Simulation summary

| crystal | symmetry | functional | mean imaginary part of the interband dielectric function from 800 to 2500 nm |
|---|---|---|---|
| SrAlSi₂ | P3̄m1 | r²SCAN | 5.8 |
| ordered Hf₀.₂Ti₀.₈Mn | P4/mmm | r²SCAN | 39 |
| TbNiSn | Pnma | r²SCAN | 21 |
| As₂TeSe₆ | C2/m | r2SCAN+rVV10 | 4.8 |
| FeIr5Al6 | Cmmm | r²SCAN | 14 |
| Ac₂Pt₃GaSi₄ | P4̄m2 | r²SCAN | 28 |
| La3Ni4P4O2 | I4/mmm | r²SCAN | 21 |
| Sc2ZrInN | P4/mmm | r²SCAN | 9.2 |
| Ba₃Au₄P₂ | C2/m | r2SCAN+rVV10 | 5.9 |
| Dy₇Co₄InGe₁₂ | P4/m | r²SCAN | 27 |
| Fe₃Rh | P4/mmm | r²SCAN | 35 |
| YAu₁₁In | C2/m | r²SCAN | 53 |
| Sr₂Mg₄GaSn₃ | P4̄m2 | r²SCAN | 11 |
| BaZnAlSi2 | I-4m2 | r²SCAN | 24 |
| NbRh2 | Pnma | r²SCAN | 55 |
| SrBi₃ | C2/m | r2SCAN+rVV10 | 22 |